First-principles data

Q: What does r2SCAN give for barium ruthenium boride (BaRu₂B₂) in I4/mmm, #139?
A: The calculated band gap E_g is 0.00 eV.